Calculated properties

formula & symmetry & system & method & remark & result \\
\hline
Au1 Cs1 F6 & R-3m & -0.5% equibiaxial strain in (0001) & r²SCAN+SOC & - & energy difference ΔE with respect to the unstrained lattice 0.127 meV/atom; mean in-plane stress (negative in compression) -0.220 GPa \\
Br1 H1 O1 Rb2 & P2$_1$/m & -0.5% uniaxial strain parallel to [001] & r²SCAN & - & maximum distance from Br to its first-shell neighbors 3.930 angstrom; average transverse strain 0.155 % \\
Ge3S2Te & P-3m1 & - & HSE06 & - & theoretical E$_g$ 0.4 eV \\
Pb2SnI6 & R-3m & - & rVV10 & - & theoretical min. direct gap 1.789 eV \\
Hf1 Mo2 Ti1 & P4/mmm & - & OFR2 & - & near-Fermi-level density of states (DOS, window half-width ≈ 0.2 eV) 1.655 states/eV per atom; mean magnitude of the group velocity on the Fermi surface 3.756 10⁵ m/s \\
B1 Sb2 Ti6 & P-62m & - & MACE-MPA-0 (machine-learned potential) & - & lowest ω$_{opt}$(Γ) (< 0 if imaginary) 101.3 1/cm \\
Ba1 Y1 & Cmmm & - & MACE-MPA-0 (machine-learned potential) & - & E$_{form}$ 0.3 eV/atom \\
Br4 Ca1 Cl2 Mn1 & C2 & - & LDA & - & net magnetic moment μ 0.4 μB/atom \\
Cu1 Ta3 & Pm-3n & - & PET-OMAD-S (machine-learned potential) & without LO-TO splitting & highest phonon wavenumber at q = 0 (without LO–TO splitting) 234 1/cm \\
Bi4S3O4 & Amm2 & - & SCAN+rVV10 & - & average electron effective mass 0.47 m₀ \\
As2 Cu1 Hf1 & R-3m & - & r²SCAN & - & E$_{form}$ -0.4 eV/atom \\
Zn2SSe & R3m & -1% biaxial strain in the (0001) plane & optB88-vdW & - & energy difference ΔE with respect to the unstrained lattice 1.759 meV/atom; mean in-plane stress (negative in compression) -1.197 GPa \\
Al3 Co2 Ni1 & C2/m & -1.5% equibiaxial strain in (001) & r²SCAN & - & volume 12 Å3/atom \\
La1 Na1 S1 Se2 Sr1 & Cmcm & - & PET-OMAD-S (machine-learned potential) & - & shear modulus (VRH average) 17.07 GPa; polycrystalline Young's modulus (Hill) 44.70 GPa; Poisson's ratio (Voigt–Reuss–Hill average) 0.309; longitudinal sound velocity v$_l$ (polycrystalline) 3.684 km s⁻¹; speed of sound (shear waves, polycrystal) 1.935 km s⁻¹; Debye temperature from elastic wave velocities 215.6 K \\
C3 Ta2 Ti3 V1 & P3m1 & - & r²SCAN+D3(BJ) & - & E$_{form}$ -0.7 eV/atom \\
Ag2HfCl2Br4 & C2/m & - & r²SCAN & - & lowest ω$_{opt}$(Γ) (< 0 if imaginary) 15.21 1/cm; average high-frequency dielectric constant 3.929; n$_{avg}$ (long-wavelength limit, mean over directions) 1.982 \\
As6 Mg4 P1 V1 & Cm & - & OFR2 & doubtful: it includes the strain energy of another functional's geometry & E$_{form}$ -0.3 eV/atom \\
Zr2MoAu & P4/mmm & +1.5% shear strain between [100] and [001] & WC & - & theoretical E$_g$ 0.0 eV \\
half-Heusler YNiBi & F-43m & - & r²SCAN & - & average electron effective mass 0.71 m₀ \\
Bi2 Ca3 Se6 & R-3m & - & rVV10 & - & lowest ω$_{opt}$(Γ) (< 0 if imaginary) 24.72 1/cm \\
Al2 Bi1 P1 & Pmc2$_1$ & - & PET-OMAD-S (machine-learned potential) & - & lowest ω$_{opt}$(Γ) (< 0 if imaginary) 37.28 1/cm; Tr(κ$_L$)/3 at 300 K 11.49 W m-1 K-1; Tr(κ$_L$)/3 at 300 K with zero isotopic mass variance 11.49 W m-1 K-1 \\
Al3 Nb2 W1 & R-3m & - & PBEsol+DMFT & - & theoretical E$_g$ 0.0 eV \\
Ag1 S1 Se1 Y1 & Cmm2 & - & HSE06 & - & volume 23 Å3/atom \\
Ba1 F1 Sc1 Si1 & P4/nmm & +1.5% equibiaxial strain in (100) & evGW0@PBEsol & - & theoretical min. direct gap 1.802 eV \\